DFT results

## Co1 Mn1 Nb2 Sb2 (space group R3m, #160), Ni incorporated on the Co sublattice (Ni_Co), 1 of 4 replaced
PW91 results
calculated widest DOS gap near the Fermi level E_F: 0.279 eV
calculated energy of the lowest unoccupied state relative to the highest occupied state: 0.000 eV